First-principles data

* monoclinic-phase ZrO2 (-111), bare prior to replacing O with 2 F (3.0 per square nanometre), recoil ejection of Zr from the surface, Zr launched straight out along the surface normal, 4×Zr-O + 3×Zr-F bonds, 1.76 Å under the highest atom, A = 1.33 nm², T = 0 K: r²SCAN (remark: not checked against measurements; the free atom's calculated spin isn't the real one's) frozen-geometry removal energy E_rem of neutral Zr 25.02 eV
* the reaction Al(C2H5)2(hfac)* → Al(C2H5)2* + hfac* on Al/Cu-terminated η2-CuAl(001) (axes b < c < a), hfac: hexafluoroacetylacetonate: harmonic transition-state theory on optB88-vdW//rev-vdW-DF2 (remark: the same calculation in rev-vdW-DF2 missed its lab check on barriers; a lower path, on which other bonds change too, may exist; only an estimate, as no saddle converged) log₁₀ of the forward rate constant k_f (s⁻¹) at 200 °C -4.3, log₁₀ of the forward rate constant k_f (s⁻¹) at 300 °C -1.1, log₁₀ of the forward rate constant k_f (s⁻¹) at 400 °C 1.2, log10(k_rev/s⁻¹) at 300 °C, per site at unit coverages 4.5, log10 of the reactive sticking probability at 300 °C 0.0
* rutile GeO2 (P42/mnm), Ga on Ge's site, charge 0, spin 1/2, about Cs symmetry, nucleus: Ge with 6 O at 1.83 to 2.00 Å, 2.0 Å from the atom with the most spin: PBEsol on HSE06 geometries atomic spin population (Voronoi partitioning) -0.005 electrons
* Sr_Pb at the 180° domain wall parallel to (110) in the tetragonal phase of PbTiO3, a and b constrained to SrTiO3 substrate values, total defect charge q = 0, defect at x, y, z = (0, 0, 0) in the non-polar parent phase cell, one per 91 Å² of wall area: r2SCAN+rVV10 shortest Sr bond length at the most stable site at the domain wall 2.69 angstrom, Bader charge on Sr at the lowest-energy domain-wall site 1.64 e, shortest strontium bond in the energetically preferred domain 2.63 angstrom, AIM charge of Sr (Bader partitioning) in the domain of lowest energy 1.64 e
* monoclinic HfO2 (P21/c), Lu on Hf's site next to interstitial Li, charge +1, spin 1/2, about C1 symmetry, nucleus: Lu with 7 O at 2.18 to 2.31 Å and 1 Li at 2.60 Å, part of the defect, 2.31 Å from the atom with the most spin: r2SCAN on HSE06 geometries (remark: the isotropic part lacks core polarization) isotropic ¹⁷⁵Lu hyperfine coupling a -16.3 MHz, anisotropic ¹⁷⁵Lu hyperfine constant b (A∥ = a + 2b) 1.50 MHz
* SiCl4(ads) → SiCl3(ads) + Cl(ads) on iPr-amd-precovered (1.3 nm⁻²) Co/Si-terminated CoSi(100), 1.56 nm² cell, iPr-amd: N,N'-diisopropylacetamidinate: RPBE//rev-vdW-DF2 (remark: any barrier to entering the layer is left out; DFT didn't follow the whole path) TS energy vs. gas-phase reactant 1.99 eV
* hydroxylated anatase TiO2(001) surface (4.7 terminal OH/nm²), C atom (bonded to N and 2 C; C-N 1.35 Å, C-C 1.40 to 1.41 Å) of intact adsorbed benzotriazole, surface coverage 0.78 nm⁻²: HSE06 ΔSCF on r2SCAN+rVV10 geometries (remark: its lab check passed, but had no case like this; the real surface's full reconstruction is left out) C 1s core-level binding energy (CLBE, from the surface's pre-adsorption vacuum level, aligned to one measured peak) 291.85 eV
* a free-standing (0001) film of 7 cation layers cut from wurtzite (P63mc) ZnO, 2×2 cell, with 2 × (OH⁻ added on the positive face and H⁺ added on the negative face), doped with 1 In for Zn and 1 N for O per 36 Å² cell, dopants in the outermost cation layer at the polarization's positive face: one-shot HSE06 on r2SCAN+rVV10 orbitals and geometries (remark: the same calculation in r2SCAN+rVV10 missed its lab check) segregation energy per In atom from the film center, negative if favored -0.994 eV per In
* (111)-oriented polar orthorhombic HfO2 (space group Pca2_1) between short-circuited (0001)-oriented ruthenium electrodes, 6 cation planes thick, hcp Ru strained to fit the film, abrupt single-domain model, polarization counted from cubic fluorite, with 1/2 F added for each outermost cation at its top interface, at the bottom electrode: r2SCAN+rVV10 (remark: this method missed its lab check; includes any change in the interface's bonding) switching-induced shift of the electron injection barrier (P away from minus toward the electrode) -0.18 eV, λ_eff of the electrode/film interface -0.025 angstrom
* As-doped wurtzite GaN (2.08% anion substitution), Ga48N47As cell at zero stress, most favorable ferroelectric switching path found without constraints in 48 formula units: r²SCAN (remark: not checked against measurements) energy barrier for polarization reversal 109.0 meV per formula unit
* zinc-blende GaP (F-43m), Te on P's site next to a vacancy of Ga, charge +1, spin 3/2, about C3v symmetry, nucleus: P with 4 Ga at 2.36 Å, 3.79 Å from the atom with the most spin, mean of 6 alike: PBEsol on HSE06 geometries (remark: the ground state is unsure; not a gapped ground state in this method; the isotropic part lacks core polarization; in a test radical the isotropic part was over 25% off the all-electron value) isotropic component of the phosphorus-31 hyperfine tensor 9.26 MHz, ³¹P anisotropic hyperfine coupling constant b (A∥ = a + 2b) 6.53 MHz
* MgO (Fm-3m), N on O's site next to Sc on Mg's site, in its lowest form at each charge: HSE (remark: the pair may not be bound; the supercell may bias an open shell's anisotropy; not checked against measurements) (dE_f/dε_∥)_min over orientations, (001) biaxial strain, tension positive, q = +2, E_F = E_VBM -156 meV/%, biaxial strain coefficient of the defect formation energy ((001) plane, tensile positive), highest value over all orientations, charge state +2, Fermi energy at the valence-band edge -149 meV/%, lowest slope of formation energy vs. tensile strain among defect orientations, uniaxial stress along [110], charge +2, Fermi level at the valence band maximum -75 meV/%, max. dE_f/dε over orientations (uniaxial stress ∥ [110], tensile ε > 0, q = +2, E_F = E_VBM) -71 meV/%
* •Si≡O3 defect near the SiO2/Si(001) interface, 3.1 Å into the amorphous SiO2 from interface 1, total charge 0, reaction: Si• + HCl → Si-Cl + H: LC-ωPBE + transition-state theory with a kT/h prefactor (remark: one path at one site in one model; not checked against measurements) lg(k_f/s⁻¹), ZPE-corrected, at 125 °C 5.1, lg(k_f/s⁻¹), ZPE-corrected, at 400 °C 8.5, log10(k_reverse [s⁻¹]) at 125 °C, incl. ZPE -1.8, log10(k_reverse [s⁻¹]) at 400 °C, incl. ZPE 4.4
* Os3(CO)9Se2 crystal, crystalline molecular solid, P-1 symmetry, primitive-cell Z = 2: rev-vdW-DF2 (remark: this method missed its lab check on differences between like compounds) ΔE_ZPE (gas minus crystal) -3.2 kJ/mol
* migration of S atoms through the bulk molybdenum lattice: r²SCAN (remark: this method missed its lab check) energy penalty for substitutional occupancy by S relative to its most stable state there 0.00 eV, S interstitial(cy) energy relative to the S ground-state configuration there 2.59 eV
* zinc-blende GeSi (F-43m), Au on Ge's site, ordered model, charge +1: r²SCAN (remark: rough, as its electronic state depends on the k-points) Au off-centering distance d_off 0.13 angstrom
* am-Ga2O3, metal with a share of the trapped electrons at interstitial H (charge -1; with two electrons trapped on metals): LAK ΔSCF on r2SCAN geometries (remark: not checked against measurements; a learned potential made the glass; without the cell's charged background, about 0.2 eV higher per unit of positive charge; some sites may ionize in a larger cell; most sites include a lasting rearrangement of the glass) mean shift in Ga 2p core-electron binding energy (ΔCEBE) across 60 sites where the atom is gallium, measured from that element's average in the defect-free film -0.61 eV, ΔE_B(Ga 2p) relative to the Ga average in the defect-free film (minimum of 60 Ga sites) -1.67 eV, Ga 2p binding energy minus its mean over Ga atoms in the defect-free film, highest of 60 sites where the atom in question is Ga 0.22 eV, average Ga 2p chemical shift for gallium bonded to 3 O (45 sites, relative to the mean gallium binding energy in the defect-free film) -0.62 eV, average Ga 2p chemical shift for gallium bonded to 4 O (14 sites, relative to the mean gallium binding energy in the defect-free film) -0.64 eV
* alpha-Al2O3 (R-3c), C on O's site next to C on O's site, charge -1, spin 1/2, about C1 symmetry, nucleus: Al with 5 O at 1.85 to 2.05 Å and 1 C at 1.94 Å, 1.94 Å from the atom with the most spin: DD-PBE0 on HSE06 geometries quadrupole coupling constant C_Q(²⁷Al) -14.3 MHz, atomic spin population (Voronoi partitioning) 0.007 electrons
* amorphous multicomponent oxide with In, Ga and Zn cations in a mole ratio of 3:2:1, O atom (bonded to 3 In and 1 Zn; 3.17 Å from the defect) at an O vacancy holding one H (charge +1; as H on metal; the missing O was bonded to 2 In and 1 Ga; nearest metals Ga at 1.8 Å, In at 2.2 Å, In at 2.3 Å, In at 3.6 Å and Ga at 3.7 Å): r²SCAN (remark: such values missed their lab check; a learned potential made the glass) ¹⁷O NMR quadrupolar coupling parameter C_Q -3.43 MHz, asymmetry η_Q of the quadrupole coupling tensor 0.75
* amorphous In-Ga-Zn oxide (In:Ga:Zn = 2:1:2), O atom (bonded to 2 In, 1 Ga and 1 Zn; 2.91 Å from the defect) at an O vacancy (charge 0; the missing O was bonded to 1 In, 1 Ga and 1 Zn; nearest metals Ga at 1.6 Å, In at 1.6 Å, Zn at 2.0 Å, In at 3.3 Å and Zn at 3.4 Å): r²SCAN (remark: not checked against measurements; a learned potential made the glass; with the core hole its sign may differ) ΔE_B(O 1s, initial state) with respect to the pristine-film O average 0.54 eV, initial-state oxygen 1s core-electron binding energy minus that of the same atom without the defect -0.13 eV
* the reaction CHCHCHCHC* → CHCHC* + C2H2* on Si-terminated HfSi(210) (axes b < c < a): r2SCAN+rVV10//rev-vdW-DF2 (remark: the same calculation in rev-vdW-DF2 missed its lab check; a much lower path may exist) reaction barrier measured from the adsorbed reactant 1.69 eV
* a-ZrO2/a-Al2O3 interface with a nearby oxygen vacancy, a-ZrO2 side of interface 1, d = 1.8 Å: HSE (remark: one site in one model; the glass itself may hold the carrier; a lower structure may be missing; this method missed its lab check) (+2/+1) charge transition level above the a-ZrO2 VBM 4.51 eV
* InAs:N (F-43m, N_N = 5.6×10²⁰ cm⁻³, 3.12% of As sites), without spin-orbit coupling, r2SCAN+rVV10 cell size and shape kept as before doping, periodically spaced neutral dopants: HSE06 on r2SCAN geometries (remark: not checked against measurements) impurity scattering potential for electrons (rms matrix element times cell volume) at q = 0.90 Å⁻¹ and 1.27 eV from the conduction band edge 350 eV Å³
* reactant complex (RC) for the insertion reaction Ta(CH3)3Cl2 + GeH2 → Ta(GeH2CH3)(CH3)2Cl2 in the gas phase, 2S+1 = 1: ωB97X-D3(BJ) Mayer bond order of the additional Cl–Ge bond between the two reactants 0.75, sum of Hirshfeld atomic charges Σq over the fragment from reactant 1 -0.12 e
* interstitial Cu near the interface of amorphous Al2O3 on amorphous InGaZn4O7, 1.8 Å into the amorphous Al2O3 from interface 1, bonded to 4 O at charge +3, bonded to 4 O at charge +1, Fermi level at the VBM of amorphous InGaZn4O7, against fcc Cu: HSE (remark: one site in one model; a hybrid's energy for a metal is a doubtful reference; not checked against measurements) defect formation energy in charge state +1 -1.21 eV
* hexagonal rhenium (Re) (P63/mmc), Pd diffusion via vacancies, substitutional on the Re site, paired with V_Re: r²SCAN q_Bader(Pd) at the transition state -0.37 e, transition-state palladium magnetic moment 0 μB, defect relaxation volume in the saddle-point configuration -2.1 Å3, minimum Pd-Re distance at the transition state 2.58 angstrom
* 8-formula-unit BaTiO3 perovskite supercell with 4 Na substituted for Ba and 4 Ta for Ti, Cc structure, single quasi-random supercell, no applied stress, pseudo-cubic axes a, b, c from shortest to longest: DFT-LDA (remark: the same calculation in r2SCAN+rVV10 missed its lab check; the cell is polar, so this may be a frozen ferroelectric's response) a-axis soft-mode frequency 55 cm⁻¹, polar soft-mode frequency ω_SM along b 54 cm⁻¹, ω_soft (E ∥ c) 54 cm⁻¹, soft-mode fraction of the ionic dielectric constant along a 0.38, b-axis soft-mode contribution normalized to the b-axis ionic dielectric constant 0.13, soft-mode fraction of the ionic dielectric constant along c 0.13
* cristobalite-like germanium diselenide (I-42d), Pt at the Ge position: DD-RSH-CAM shortest Pt–Se bond length, q = +1 2.35 angstrom, magnitude of the Pt displacement from its lattice site for defect charge +1 0.23 angstrom, shortest Pt–Se bond length, q = 0 2.37 angstrom, magnitude of the Pt displacement from its lattice site for defect charge 0 0.40 angstrom, shortest Pt–Se bond length, q = -1 2.42 angstrom, magnitude of the Pt displacement from its lattice site for defect charge -1 0.28 angstrom
* 4H-SiC(0001), with one H on each top Si atom, etch step (*C)3Si(OH) + H2O(g) → (*C)2Si(OH)2 + *CH (H2O breaking the Si-C back bond), 0.98 nm² cell: transition-state theory on HSE06-D3(BJ)//r2SCAN+rVV10 (remark: r2SCAN+rVV10 missed its lab check on barriers; on the hexagonally stacked one of this polytype's two terraces) log10 of the reaction rate per free site in s⁻¹ from the gas phase at 1 Torr and 25 °C -44.4, log10 of the reaction rate per free site in s⁻¹ from the gas phase at 1 Torr and 250 °C -24.7, log10 of the reaction rate per free site in s⁻¹ from the gas phase at 1 Torr and 600 °C -14.2, log10 of the rate constant in s⁻¹ for reaction from the adsorbed state at 25 °C -40.6, log10 of the rate constant in s⁻¹ for reaction from the adsorbed state at 250 °C -18.8, log10 of the rate constant in s⁻¹ for reaction from the adsorbed state at 600 °C -7.3
* HZO (HfZrO4) (Pc), N at the O position paired with Al at the Hf position, polar orthorhombic phase, Hf and Zr in alternate (001) planes, charge +3, spin 1/2, on the O site with 2 Hf and 1 Zr at a mean 2.11 Å, about C1 symmetry, nucleus: N with 2 O at 1.32 to 1.34 Å and 1 Al at 1.94 Å, part of the defect and with the most spin: HSE N_p↑ − N_p↓ in the atom's PAW sphere 0.412 electrons
* hydroxylated α-cristobalite SiO2(101) (single silanols, 4.9 OH/nm²), band of the Si-O stretch of OH bonded to Si (the lower in wavenumber of 2 such; one mode per cell) at the reacting site after the step Zn-O-H* + HfCl4 → Zn-O-HfCl3* + HCl (earlier: ZnMe2 binds at O-H and loses Me as CH4, then H2O replaces the grafted group's Me with OH, releasing CH4), 1.6 nm² supercell: GGA-PBEsol (remark: not checked against measurements; the product may have lower forms; rough, from few k-points) infrared band strength per cell, summed over the two in-plane axes 380 km/mol
* one Hf atom on free-standing monolayer h-BN with a 21.8° tilt boundary of pentagons and heptagons, with N-N bonds: RPBE on r2SCAN+rVV10 geometries (remark: not checked against measurements; a trap on the path costs more to leave; from below, a trap on the path costs more to leave; the highest hop lies on one face, not in the crossing; assumes that the spin changes freely) penetration barrier from above, relative to the landing site 0.39 eV, E_a for penetration of the sheet from below, from the landing site 0.56 eV